First-principles data

(112̄0) Ba₃Au surface (No. 166), 11.5 Å film
functional: PET-OMAD-S (machine-learned potential)
surface formation energy: 0.3 J/m2

ordered Ga₀.₈Al₀.₂P₀.₈Sb₀.₂ (No. 8)
functional: GFN1-xTB (tight binding)
V/N: 23 Å³/atom

Cd5ZnS2Te4 (P1), I substituting for Te (site 3 of 4), 1 in 8
functional: HSE06
remark: doubtful: it includes the strain energy of another functional's geometry
substitutional energy: 1.1 eV

Hf5MnRh4 (P4/mmm), (110) surface, 9.0 Å film
functional: HSEsol
remark: doubtful
density of electronic states g(E) within roughly 0.2 eV on either side of the Fermi level: 0.382 states/eV per atom

(101̄0) Nb₆FeAs₂ surface (No. 189), 18.3 Å film
functional: PBEsol
work function: 4.2 eV

Ag₈Al₃ (No. 12)
functional: r2SCAN
formation energy per atom: 0.0 eV/atom

(101̄1) Mo₃N₂ surface (No. 166), 4.9 Å film
functional: mBEEF
density of electronic states g(E) within roughly 0.2 eV on either side of the Fermi level: 0.489 states/eV per atom

(010) HgIn₂PbCl₄ surface (No. 12), 10.8 Å film
functional: sX-LDA
computed direct gap E_g,dir: 2.065 eV

CsCl-type VRu, In dopant on a vanadium site (In_V), 1 in 16
functional: PBEsol
substitutional energy: 0.3 eV

Ba₂Cu₄Zn₅ (No. 12)
functional: PBEsol
Debye temperature Θ_D from the average sound velocity: 227.2 K

LiSrP (No. 194), neutral missing Sr atom (v_Sr), 24-atom cell, from the pure elements
functional: LDA
remark: doubtful: it includes the strain energy of another functional's geometry
E_form: 4.4 eV

WSTe (No. 160), two-dimensional structure, 1 layer
functional: rVV10
computed bandgap energy: 1.2 eV

CuSn4 (P4/nbm)
functional: PBEsol
bulk modulus: 59 GPa

YInO3 (P63cm)
functional: r2SCAN+rVV10
formation energy per atom: -2.9 eV/atom

Cu2GaBS4 (C2)
functional: HSE06
computed bandgap energy: 3.1 eV

(112̄0) Ti₂AlC surface (No. 160), 6.1 Å film
functional: PBEsol
surface formation energy: 2.6 J/m2